DFT results

r2SCAN predicts that Ruddlesden–Popper O<sub>7</sub>Sr<sub>3</sub>V<sub>2</sub> (at 1.5 GPa) has a density of states within about 0.4 eV of the Fermi energy of 0.329 states/eV per atom, a degree of spin polarisation around E<sub>F</sub> of 91.51 % and a maximum local spin moment of 1.005 μB.
TM gives AgAlAu (#38) a density of states within about 0.4 eV of the Fermi energy of 0.247 states/eV per atom.
PBEsol gives Mg2ScPd9 (R-3m) (on the lattice of Mg2ScNi9) a density of states within about 0.4 eV of the Fermi energy of 0.498 states/eV per atom.
PBEsol predicts that CoIn<sub>6</sub>NiPd<sub>4</sub> (#139) has a density of states within about 0.4 eV of the Fermi energy of 0.472 states/eV per atom, a degree of spin polarisation around E<sub>F</sub> of -15.48 %, a G<sub>H</sub> of 40.59 GPa, an E<sub>VRH</sub> of 110.9 GPa, a single-crystal elastic constant C11 of 207.0 GPa and a single-crystal elastic constant C12 of 84.41 GPa.
r2SCAN predicts that Co<sub>9</sub>Fe<sub>2</sub>Pd (#156) (+1% uniaxial strain along [0001]) has a density of states within about 0.4 eV of the Fermi energy of 0.777 states/eV per atom, a degree of spin polarisation around E<sub>F</sub> of -66.23 % and a maximum local spin moment of 2.854 μB.
r2SCAN predicts that Cu<sub>3</sub>O<sub>4</sub>Sn (#42) has a density of states within about 0.4 eV of the Fermi energy of 0.619 states/eV per atom, a degree of spin polarisation around E<sub>F</sub> of -57.81 % and a maximum local spin moment of 0.279 μB.
HSE06 gives AsGa (#63) a density of states within about 0.4 eV of the Fermi energy of 0.274 states/eV per atom.
PBEsol predicts that Pb2SnNb3O9 (Cmmm) (+3.38% shear strain between [100] and [001]) has a density of states within about 0.4 eV of the Fermi energy of 0.355 states/eV per atom, a strain energy of 0.846 meV/atom and a shear stress τ of 0.660 GPa.
r2SCAN gives Al<sub>6</sub>Co<sub>5</sub> (#71) (+1.6% uniaxial strain along [100], other dimensions held) a density of states within about 0.4 eV of the Fermi energy of 0.402 states/eV per atom, a strain energy of 3.307 meV/atom and a tension-positive uniaxial stress of 5.368 GPa.
rev-vdW-DF2 predicts that HfS<sub>8</sub>SnTiZr (#10) has a density of states within about 0.4 eV of the Fermi energy of 0.126 states/eV per atom.
r2SCAN predicts that DyCuPb (F-43m) has a density of states within about 0.4 eV of the Fermi energy of 1.487 states/eV per atom, a degree of spin polarisation around E<sub>F</sub> of -87.38 % and a maximum local spin moment of 4.809 μB.
r2SCAN gives As<sub>7</sub>Ga<sub>3</sub>InSb<sub>3</sub> (#160) (remark: doubtful: it relaxed to a cell whose proportions differ from the given one's by over 8%) a density of states within about 0.4 eV of the Fermi energy of 0.221 states/eV per atom.
MS1 predicts that Cu<sub>2</sub>STe (#160) (at 1.5 GPa) has a density of states within about 0.4 eV of the Fermi energy of 0.696 states/eV per atom.
r2SCAN predicts that Al<sub>8</sub>IrNiPt<sub>4</sub> (#10) has a density of states within about 0.4 eV of the Fermi energy of 0.238 states/eV per atom, a G<sub>H</sub> of 83.84 GPa, an E<sub>VRH</sub> of 217.1 GPa, a Poisson's ratio from the Hill-averaged bulk and shear moduli of 0.295, a polycrystalline longitudinal elastic wave velocity v<sub>l</sub> of 5.397 km/s and a polycrystalline shear wave velocity of 2.912 km/s.
PBEsol predicts that B<sub>12</sub>Pu (#225) has a density of states within about 0.4 eV of the Fermi energy of 0.256 states/eV per atom, a degree of spin polarisation around E<sub>F</sub> of 29.60 % and a maximum local spin moment of 3.983 μB.
BLYP gives Al<sub>8</sub>IrNi<sub>2</sub>PtRh<sub>4</sub> (#44) (-4.5% uniaxial strain along [001]) a density of states within about 0.4 eV of the Fermi energy of 0.363 states/eV per atom.
HSE06 predicts that Co<sub>4</sub>HfIn<sub>4</sub>Pd<sub>4</sub>Zr<sub>3</sub> (#215) has a density of states within about 0.4 eV of the Fermi energy of 0.217 states/eV per atom, a degree of spin polarisation around E<sub>F</sub> of 44.64 % and a maximum local spin moment of 1.919 μB.
r2SCAN+D3(BJ) gives Hf<sub>2</sub>NbS<sub>10</sub>Zr<sub>2</sub> (#156) (+1% biaxial strain in the (0001) plane) a density of states within about 0.4 eV of the Fermi energy of 0.193 states/eV per atom, a strain energy of 2.231 meV/atom and a mean in-plane normal stress in the tension-positive convention of 1.714 GPa.
PBEsol predicts that C<sub>2</sub>TcU (#62) (+3% shear strain between [001] and [100]) has a density of states within about 0.4 eV of the Fermi energy of 1.148 states/eV per atom, a strain energy of 4.992 meV/atom and a shear stress τ of 4.627 GPa.
BEEF-vdW predicts that TaVAl6 (Amm2) has a density of states within about 0.4 eV of the Fermi energy of 0.235 states/eV per atom.
optPBE-vdW predicts that RhCo3Ni2Ga6 (I4/mmm) (+3% biaxial strain in the (110) plane) has a density of states within about 0.4 eV of the Fermi energy of 0.600 states/eV per atom, a degree of spin polarisation around E<sub>F</sub> of -4.55 % and a maximum local spin moment of 0.420 μB.
optB86b-vdW gives CoFe<sub>2</sub>Mn<sub>3</sub> (#10) (-0.5% biaxial strain in the (010) plane) a density of states within about 0.4 eV of the Fermi energy of 1.304 states/eV per atom and a maximum local spin moment of 1.135 μB.
PBEsol gives PtSSb (#198) (at 4 GPa) a density of states within about 0.4 eV of the Fermi energy of 0.414 states/eV per atom.
HSE06 predicts that CN<sub>2</sub>O<sub>3</sub>Ti<sub>12</sub> (#35) has a density of states within about 0.4 eV of the Fermi energy of 0.369 states/eV per atom.